Calculated properties

HSE06 predicts that Cs2Mg2SnTe4 (space group C2/m) has a transverse speed of sound in a polycrystal of 1.598 km/s and an elastic Debye temperature of 156.3 K.
GGA-PBEsol predicts that CaSnC4N4S4 (space group C2) has a transverse speed of sound in a polycrystal of 2.454 km/s and an elastic Debye temperature of 316.0 K.